## Hg4CdSeTe4 (010) surface (#44), film 4.6 angstroms in thickness
DFT-PBEsol results
ionization potential: 5.08 eV

## NpSeO5 (P21/m), sheet, 2 layers
rVV10 results
remark: doubtful: the run may have ended in a false, metastable or unconverged electronic or spin state
ionization potential: 6.06 eV

## TiCl2 (titanium dichloride) (#12), 2D slab, number of layers: 1
rev-vdW-DF2 results
ionization potential: 4.86 eV

## VLa2MgO6 (11-20) surface (#148), film 5.5 angstroms in thickness
DFT-PBEsol results
ionization potential: 3.06 eV

## AlGaS3, neutral Va(S) defect (next to 3 Al and 1 Ga) in a sheet, supercell size: 20 atoms
BLYP results
remark: doubtful
ionization potential: 5.91 eV

## NiK2O2, (110)-oriented film, ca. 11 Å thick
N12-SX results
ionization potential: 5.18 eV

## MoWS2Se2 (#10), 2D slab, 2L
vdW-DF2 results
ionization potential: 4.96 eV

## VN (vanadium nitride) (#109), (110) surface plane, film 6.6 angstroms in thickness
MVS results
ionization potential: 3.08 eV

## CdTe (cadmium telluride) (#61), (010) surface plane, film 9.2 angstroms in thickness
DFT (LDA) results
ionization potential: 5.64 eV
measured: CdTe (F-43m): ionisation energy 5.8 eV

## GaAsO4 (gallium arsenate) (#20), (110) surface plane, film 10.0 angstroms in thickness
DFT-r2SCAN results
ionization potential: 8.39 eV

## CdLiCsO2 (010) surface (#2), film 16.9 angstroms in thickness
SCAN+rVV10 results
ionization potential: 3.87 eV

## ZrHf4S5Se5 (#8), 2D slab, 2L
HSE06+D3 results
remark: doubtful
ionization potential: 6.26 eV

## HgS (mercury sulfide) (#59), (100) surface plane, film 8.4 angstroms in thickness
DFT-PBEsol results
ionization potential: 5.78 eV
measured: HgS (phase not stated): ionisation energy 5.9 eV (photoelectric threshold)

## CuTlS (#129), 2D slab, 2L
rVV10 results
ionization potential: 3.27 eV

## SrBaSbI (11-20) surface (#160), film 9.8 angstroms in thickness
DFT-HSE06 results
ionization potential: 3.82 eV

## orthorhombic antiperovskite Ba3GeO (001) surface, film 14.9 angstroms in thickness
HISS results
ionization potential: 1.75 eV

## TiHf3Se8 (#166), 2D slab, number of layers: 1
HSE06+D3 results
ionization potential: 5.93 eV

## Al2InNAs2 (11-20) surface (#156), film 5.8 angstroms in thickness
DFT (LDA) results
ionization potential: 5.35 eV

## Zn3CdSe2Te2 (010) surface (#8), film 4.2 angstroms in thickness
DFT-r2SCAN results
ionization potential: 6.02 eV

## Cs3H2F (100) surface (#139), film 8.7 angstroms in thickness
HLE17 results
ionization potential: 3.97 eV

## In5P2AsSb2 (Imm2), (100) surface, 6.5 Å film
SG4 results
ionization potential: 4.81 eV

## YSeO3F (010) surface (#11), film 7.0 angstroms in thickness
DFT-HSE06 results
ionization potential: 7.52 eV

## Sn2TeSe6 (C2/m), sheet, 1 layer
vdW-DF-C09 results
ionization potential: 5.80 eV

## Cs2SrMnBr6 (P-3m1), (10-10) surface, 6.7 Å film
HISS results
ionization potential: 6.64 eV

## Pb3CdS2Se2 (R-3m), (11-20) surface, 6.2 Å film
HISS+SOC results
ionization potential: 5.46 eV

## Hg2Cd2MgTe5 (11-20) surface (#160), film 4.6 angstroms in thickness
DFT-PBEsol results
ionization potential: 5.30 eV

## ZrCuTlSe3 (110) surface (#63), film 11.0 angstroms in thickness
HLE16 results
ionization potential: 6.20 eV

## CaKRbH4 (100) surface (#107), film 11.0 angstroms in thickness
HSE12s results
ionization potential: 4.66 eV

## InSe3 (#1), 2D slab, 2L
HISS results
remark: doubtful
ionization potential: 5.75 eV

## InCuO3 (11-20) surface (#160), film 5.1 angstroms in thickness
DFT-r2SCAN results
ionization potential: 5.90 eV

## Mg2CdS2Se (Cmc21), (010) surface, 7.1 Å film
MS0 results
ionization potential: 6.43 eV

## scheelite lutetium niobate (001) surface (#88), film 8.1 angstroms in thickness
DFT-r2SCAN results
ionization potential: 7.67 eV